| compound | space group | functional | net magnetization [μB per atom] |
|---|---|---|---|
| magnesium silver germanide MgAgGe | P4/nmm | r2SCAN+rVV10 | 0.00 |
| Li-Mg-In compound LiMg2In | Fm-3m | r2SCAN | 0.00 |